Calculated properties

Crystal & Space group & Method & Remark & Formation energy [eV per atom] \\
\hline
ordered Al$_{0.8}$Ga$_{0.2}$N & R-3m, No. 166 & vdW-DF & doubtful: it includes the strain energy of another functional's geometry & -1.12 \\
ZrIrCu & Cmcm & SevenNet-0 (machine-learned potential) & - & -0.55 \\